DFT results

formula & symmetry & theory & remark & ΔH$_{mix}$ relative to Ga$_2$PSb (Pmn21) and Al$_2$PSb (Pmn21) [meV/atom] \\
\hline
monoclinic Ga$_3$AlP$_2$Sb$_2$ & Pm & SCAN & doubtful: it includes the strain energy of another functional's geometry & -16.68 \\